Task: estimate the r2SCAN result for Sr2MnO3F [P4/nmm].
Answer: highest spin moment of any atom 3.660 μ_B

Task: estimate the PBE0@PBE result for a 2D form of GaTe.
Answer: E_vac − E_CBM 2.9 eV

Task: estimate the PBE result for CoZr3Ni2Si3 [P3m1] (-3% equibiaxial strain in (0001), other strain components zero).
Answer: mean NN distance 2.418 Å, shortest Si nearest-neighbour distance 2.352 Å and maximum first-shell bond length around silicon 2.853 Å

Q: What does PBE give for WSnO4 [P4/mmm] (-1.2% isotropic strain within the (110) plane)?
A: The DOS near EF (about ±0.2 eV) is 0.648 states/eV per atom and the mean in-plane normal stress in the tension-positive convention is -6.552 GPa.

Task: estimate the revTPSS result for Bi2RuFeO6 [Cm].
Answer: DOS near EF (about ±0.2 eV) 0.438 states/eV per atom, spin polarization around the Fermi energy -80.88 % and highest spin moment of any atom 3.809 μ_B

Q: What does PBE give for CuBiSCl2 [Cmcm] (-3% uniaxial strain along [010])?
A: The frequency of the lowest Γ-point optical mode (negative values denote imaginary frequencies) is -36.91 cm⁻¹.

Q: What does PET-OMat-S (machine-learned potential) give for HfNbGa4 [Pmmm] (remark: without LO-TO splitting)?
A: The maximum zone-center phonon frequency (no LO-TO splitting) is 249 cm⁻¹.

Q: What does r2SCAN give for Ti2Ni2GeSi3 [Pm] (+3% biaxial strain in the (001) plane)?
A: The DOS near EF (about ±0.2 eV) is 0.610 states/eV per atom.

Task: estimate the SevenNet-0+D3(BJ) (machine-learned potential) result for ordered Ge2.5Si0.5N4 [F-43m].
Answer: bulk modulus B 260 GPa

Q: What does PBE give for a sheet of FeBr2?
A: The DOS near EF (about ±0.2 eV) is 0.989 states/eV per atom, the spin polarization around the Fermi energy is -100 % and the highest spin moment of any atom is 3.572 μ_B.

Q: What does PET-OMat-S+D3(BJ) (machine-learned potential) give for AlBSb2 [P3m1]?
A: The formation energy per atom is 0.3 eV atom⁻¹.

Q: What does WC give for TiNbO4 [I-4m2] ([110] axis strained uniaxially by +1.6%)?
A: The cell volume per atom is 12 Å³/atom.

Q: What does PBE give for Al3InP4 [P-43m] (P-43m order)?
A: The cell volume per atom is 22 Å³/atom.

Task: estimate the SevenNet-l3i5 (machine-learned potential) result for ordered W0.5Mo0.5SiC2 [P3m1] (40% unlike-species pairs, P3m1 ordering).
Answer: total energy with respect to the P3m1 configuration with 20% unlike-atom pairs 30.96 meV/atom

Q: What does PET-OMat-S (machine-learned potential) give for TlVP2Br2 [P-6m2] (remark: doubtful: it includes the strain energy of another functional's geometry)?
A: The formation energy per atom is -0.3 eV atom⁻¹.

Q: What does PBEsol give for CaZnO2 [C2/m] (remark: doubtful)?
A: The directional harmonic mean hole mass ⟨1/mh*⟩⁻¹ is 1.140 m₀.